Simulation summary

[r2SCAN meta-GGA] Cs2CmNb2O7 (Cmcm, no. 63): Nb–O nearest-neighbor distance = 1.84 Å, minimum Cm–O interatomic distance = 2.39 Å, Cs–O nearest-neighbor distance = 2.83 Å